At the SCAN level, the IrRbTe2 (11-20) surface (R-3m, rhombohedral) (film thickness 10.3 Å) (remark: doubtful: it includes the strain energy of another functional's geometry) shows a surface energy per unit area of 0.6 J m⁻².

At the HSE06 level, the zirconium monosulfide (100) surface (P4/nmm, tetragonal) (film thickness 5.4 Å) (remark: doubtful: it includes the strain energy of another functional's geometry) shows a surface energy per unit area of 1.4 J m⁻².

At the HISS level, the (100) surface of Cu2MnSiS4 (I-42m) (10.6 Å film) (remark: doubtful: it includes the strain energy of another functional's geometry) shows a surface energy per unit area of 1.2 J m⁻².

At the HSE06 level, the (100) surface of Hf2PdSi2 (Immm) (5.7 Å film) (remark: doubtful: it includes the strain energy of another functional's geometry) shows a surface energy per unit area of 2.3 J m⁻².

At the HSE06 level, the Ba2Zn2SiSn (11-20) surface (P-6m2, hexagonal) (film thickness 6.7 Å) (remark: doubtful: it includes the strain energy of another functional's geometry) shows a surface energy per unit area of 0.8 J m⁻².

According to HSE06, the BiSc2O2 (101) surface (I4/mmm, tetragonal) (film thickness 10.5 Å) (remark: doubtful: it includes the strain energy of another functional's geometry) has a surface energy per unit area of 0.9 J m⁻².

According to r2SCAN, the La4CaN4 (100) surface (I4/m, tetragonal) (film thickness 8.2 Å) has a surface energy per unit area of 0.7 J m⁻².

At the EAM (force field) level, the Al3CoTa2 (10-10) surface (P6_3/mmc, hexagonal) (film thickness 8.8 Å) shows a surface energy per unit area of 1.4 J m⁻².

At the HSE03 level, the Au4PtSc5 (101) surface (P4/mmm, tetragonal) (film thickness 13.2 Å) (remark: doubtful: it includes the strain energy of another functional's geometry) shows a surface energy per unit area of 1.5 J m⁻².

At the r2SCAN+rVV10 level, the SnNi3 (10-10) surface (P6_3/mmc, hexagonal) (film thickness 13.6 Å) (remark: doubtful: it includes the strain energy of another functional's geometry) shows a surface energy per unit area of 1.8 J m⁻².

At the MACE-MPA-0 (machine-learned potential) level, the WK3S4 (001) surface (I-43m, cubic) (film thickness 19.0 Å) shows a surface energy per unit area of 0.2 J m⁻².

According to PET-OMAD-S (machine-learned potential), the Zn3MgSSe3 (010) surface (Cm, monoclinic) (film thickness 4.0 Å) has a surface energy per unit area of 0.4 J m⁻².

According to MACE-MPA-0 (machine-learned potential), the (100) surface of Fe3RhPd2 (Cmmm) (5.7 Å film) has a surface energy per unit area of 1.8 J m⁻².

At the LDA level, the Mg6S5Se (010) surface (C2/m, monoclinic) (film thickness 16.6 Å) (remark: doubtful: it includes the strain energy of another functional's geometry) shows a surface energy per unit area of 1.3 J m⁻².

According to HSE06, the Ni3PtFe3 (100) surface (I4mm, tetragonal) (film thickness 3.8 Å) (remark: doubtful: it includes the strain energy of another functional's geometry) has a surface energy per unit area of 1.9 J m⁻².

At the r2SCAN level, the Ga2ZnPd2Y (11-20) surface (P-3m1, trigonal) (film thickness 4.3 Å) shows a surface energy per unit area of 1.3 J m⁻².

According to vdW-DF3-opt2, the AlWTa2 (110) surface (P4/mmm, tetragonal) (film thickness 9.4 Å) (remark: doubtful: it includes the strain energy of another functional's geometry) has a surface energy per unit area of 2.4 J m⁻².

At the HSE06 level, the ScCaB4 (11-20) surface (P6/mmm, hexagonal) (film thickness 4.8 Å) (remark: doubtful: it includes the strain energy of another functional's geometry) shows a surface energy per unit area of 2.5 J m⁻².

According to PBEsol, the Bi2Si2O7 (110) surface (C2/m, monoclinic) (film thickness 16.7 Å) has a surface energy per unit area of 0.6 J m⁻².

At the PBEsol level, the La2O (110) surface (P4/mmm, tetragonal) (film thickness 5.1 Å) shows a surface energy per unit area of 0.8 J m⁻².

According to BEEF-vdW, the Al4P2AsSb (11-20) surface (P3m1, trigonal) (film thickness 8.0 Å) (remark: doubtful: it includes the strain energy of another functional's geometry) has a surface energy per unit area of 0.6 J m⁻².

According to r2SCAN+D3(BJ), the yttrium scandate (001) surface (Pnma, orthorhombic) (film thickness 8.1 Å) has a surface energy per unit area of 1.8 J m⁻².

At the SOGGA level, the (110) surface of NiAu4Zn3 (P4/mmm) (8.8 Å film) (remark: doubtful: it includes the strain energy of another functional's geometry) shows a surface energy per unit area of 1.2 J m⁻².

According to MACE-MPA-0 (machine-learned potential), the AuRh2Mg8 (001) surface (C2/m, monoclinic) (film thickness 6.2 Å) has a surface energy per unit area of 1.0 J m⁻².

According to HSE06, the thallium(III) fluoride (010) surface (Pnma, orthorhombic) (film thickness 10.6 Å) (remark: doubtful: it includes the strain energy of another functional's geometry) has a surface energy per unit area of 0.2 J m⁻².

According to BEEF-vdW, the Ni5Pd2Co (001) surface (Immm, orthorhombic) (film thickness 15.0 Å) (remark: doubtful: it includes the strain energy of another functional's geometry) has a surface energy per unit area of 1.9 J m⁻².

According to r2SCAN, the Al3GaInP5 (100) surface (Imm2, orthorhombic) (film thickness 3.9 Å) has a surface energy per unit area of 0.7 J m⁻².

According to SevenNet-l3i5 (machine-learned potential), the Ni2PtCo (110) surface (P4mm, tetragonal) (film thickness 3.7 Å) has a surface energy per unit area of 1.7 J m⁻².

According to PBEsol, the (010) surface of Ti5WGe2Si2 (Cmmm) (8.7 Å film) has a surface energy per unit area of 1.5 J m⁻².

At the HSE06 level, the Hg2Cd2STe3 (010) surface (Cm, monoclinic) (film thickness 9.0 Å) (remark: doubtful: it includes the strain energy of another functional's geometry) shows a surface energy per unit area of 0.2 J m⁻².

According to PBEsol, the Ba4SbBr5 (110) surface (C2/m, monoclinic) (film thickness 9.5 Å) has a surface energy per unit area of 0.3 J m⁻².

According to r2SCAN+D3(BJ), the (10-11) surface of geikielite (magnesium titanate) (film thickness 4.2 Å) has a surface energy per unit area of 1.5 J m⁻².